Computed values

compound & symmetry & system & method & remark & result & measured \\
\hline
BaCuSi & P-6m2 & (11-20) face, slab thickness = 12.3 Å & LDA & - & DOS near E_F (about ±0.2 eV) 0.848 states/eV per atom & - \\
Ca3InN3 & P63/m & neutral In vacancy, 28-atom cell, from the pure elements & r²SCAN+D4 & - & defect formation enthalpy ΔH_f 3.6 eV & - \\
InAl2P3 & R3 & neutral P vacancy (site 1 of 4), 48-atom cell, from the pure elements & LDA & doubtful: it includes the strain energy of another functional's geometry & defect formation enthalpy ΔH_f 4.9 eV & - \\
InSnSb & R3m & - & GGA-PBEsol & - & elastic tensor component C33 64.90 GPa; elastic tensor component C44 26.06 GPa; Poisson's ratio (Voigt–Reuss–Hill average) 0.299; longitudinal sound velocity v_l (polycrystalline) 3.077 km s⁻¹; S-wave velocity of the polycrystalline material 1.647 km s⁻¹; elastic-constant Debye temperature T_D 178.8 K & - \\
CdInSbTe & R3m & silicon substituting for antimony, sublattice concentration 1/7 & HSE & doubtful: it includes the strain energy of another functional's geometry & substitutional energy 1.8 eV & - \\
Ga6Te4SeS & Cm & two-dimensional (2D) nanosheet, number of layers: 2 & LDA & doubtful & CBM depth below vacuum 4.2 eV & - \\
Si6Ge5Sn & Pm & neutral lithium interstitial, cell size N_atoms = 24 & r²SCAN & - & maximum host-atom displacement Δr_max 0.086 Å & - \\
In5P2AsSb2 & I-4m2 & tin substituting for indium (next to 2 P and 2 Sb), sublattice concentration 1/25 & BLYP & doubtful: it includes the strain energy of another functional's geometry & substitutional energy 0.5 eV & - \\
MgRh2PdB & P2/m & Au substituting for Pd, 1 in 6 & HSE & - & DOS near E_F (about ±0.4 eV) 0.573 states/eV per atom & - \\
ScCoCuIn & F-43m & (110) face, slab thickness = 4.4 Å & GGA-PBEsol & - & mean nearest-neighbour (NN) spacing 2.423 Å; geometric slab thickness excluding atomic radii 2.503 Å; minimum nearest-neighbour distance 2.272 Å & - \\
Co7Al12 & P-1 & - & GGA-PBEsol & - & DOS near E_F (about ±0.4 eV) 0.608 states/eV per atom & - \\
La2OS2 & Ibam & neutral lanthanum self-interstitial, relative to the pure elements, supercell of 30 atoms & r²SCAN & - & defect formation enthalpy ΔH_f 2.9 eV & - \\
Co5NiAl6 & P2/m & indium substituting for aluminum (site 3 of 3), sublattice concentration 1/18 & optB86b-vdW & - & DOS near E_F (about ±0.4 eV) 0.557 states/eV per atom & - \\
Sc6GeSe2S3 & C2/m & (010) face, slab thickness = 5.6 Å & GGA-PBEsol & - & theoretical energy gap 0.0 eV & - \\
CsRbTlSb & Imm2 & (010) face, slab thickness = 12.4 Å & HSEsol & - & theoretical lowest direct band-gap energy E_dir 0.570 eV & - \\
chalcopyrite CuInS2 & - & gallium substituting for indium, Ga doping level: 10% & HISS & - & theoretical widest band gap in the vicinity of the Fermi level 2.006 eV; theoretical highest occupied to lowest unoccupied eigenvalue gap 2.006 eV & undoped CuInS2 (chalcopyrite, I-42d): band gap = 1.53 eV \\
Ta3W2Mo3 & R-3m & niobium substituting for tantalum, sublattice concentration 1/12 & HSE & - & DOS near E_F (about ±0.4 eV) 0.466 states/eV per atom & - \\
Ti4Ir2Co & R-3m & - & LDA & - & DOS near E_F (about ±0.2 eV) 0.981 states/eV per atom; spin polarization ratio near the Fermi energy 13.44 %; largest single-site spin moment (m_max) 0.305 Bohr magnetons & - \\
SrHfIr2Al & I-4m2 & (100) face, slab thickness = 8.5 Å & HLE17 & - & DOS near E_F (about ±0.2 eV) 0.484 states/eV per atom & - \\
MgPtIn & - & (100)-cut slab, thickness ≈ 14 Å, Sn substituted for the outermost In & GGA-PBEsol & - & work function Φ 4.1 eV & - \\
Au3In & Pmmn & - & MACE-MPA-0 (machine-learned potential) & - & formation energy -0.1 eV/atom & - \\
SbTe & P-3m1 & molybdenum substituting for antimony (site 1 of 3), sublattice concentration 1/18 & HSE06+D3(BJ) & doubtful & substitutional energy 0.1 eV & - \\
Sc4CP2 & Pbam & (100) face, slab thickness = 12.9 Å & HSE & - & DOS near E_F (about ±0.2 eV) 0.533 states/eV per atom & - \\
B2 NiAl & Pm-3m & - & r²SCAN+rVV10 & - & DOS near E_F (about ±0.4 eV) 0.427 states/eV per atom & - \\